{"formula": "Nb6Mo5Cu", "sg": "Immm", "xc": "r2SCAN", "n(Nb 4d) per atom summed over filled states": 4.2, "band center ε_4d − E_F of occupied Nb states [eV]": -2.23, "n(Mo 4d) per atom summed over filled states": 5.3, "band center ε_4d − E_F of occupied Mo states [eV]": -2.10, "n(Cu 3d) per atom summed over filled states": 9.6, "band center ε_3d − E_F of occupied Cu states [eV]": -3.34}
{"formula": "Ba2TaWO6", "sg": "Fm-3m", "xc": "r2SCAN+U", "absolute local spin moment on W including SOC [μ_B]": 1.37}
{"formula": "Ag4PdF7", "sg": "P1", "xc": "r2SCAN", "energy above the convex hull [meV per atom]": 33, "crystal binding energy relative to isolated atoms [eV per atom]": 3.08, "mass density [g/cc]": 6.48}
{"formula": "Ta2NbRu", "sg": "P4/mmm", "xc": "r2SCAN", "ρλ along the worst axis [×10⁻¹⁶ Ω m²]": 11.2}
{"formula": "Mg2CdS3", "sg": "Fdd2", "xc": "r2SCAN shifted to the HSE06 gap", "RI (long-wavelength limit)": 2.07, "ε_inf": 4.28, "n at 589 nm": 2.14, "long-wavelength Δn": 0.004, "589 nm birefringence": 0.006, "Abbe number V_d": 19}
{"formula": "Mn3Ni12Si", "sg": "P4/mmm", "xc": "r2SCAN", "Fermi-level DOS projected onto Mn 3d orbitals (per eV per Mn atom)": 0.19, "Fermi-level DOS projected onto Ni 3d orbitals (per eV per Ni atom)": 0.53, "Fermi-level DOS projected onto Si 3p orbitals (per eV per Si atom)": 0.25}
{"formula": "C9H10O4", "sg": "P21", "xc": "r2SCAN+rVV10", "average Bader charge of C [e]": 0.34, "average Bader charge of H [e]": 0.18, "average Bader charge of O [e]": -1.22}
{"formula": "Gd3BS6", "sg": "Cmc21", "xc": "r2SCAN", "mean Bader basin volume V_Bader of Gd [Å3]": 16.9, "mean Bader basin volume V_Bader of B [Å3]": 4.2, "mean Bader basin volume V_Bader of S [Å3]": 27.7}
{"formula": "Pd5TlSe", "sg": "P4/mmm", "xc": "r2SCAN", "average Bader charge of Pd [e]": -0.06, "average Bader charge of Tl [e]": 0.46, "average Bader charge of Se [e]": -0.17}
{"formula": "Ca4GeBr4", "sg": "C2/m", "xc": "r2SCAN+rVV10", "energy above the convex hull [meV per atom]": 0.0, "crystal binding energy relative to isolated atoms [eV per atom]": 3.88, "mass density [g/cc]": 3.39}
{"formula": "tavorite LiV(PO4)F", "xc": "r2SCAN+U", "NN P–O separation [Å]": 1.53, "NN Li–F separation [Å]": 1.88, "NN V–O separation [Å]": 1.94}
{"formula": "Ag3PtBr6F2", "sg": "C2/m", "xc": "r2SCAN+rVV10", "largest local spin moment inside an integration sphere [μ_B]": 0.18}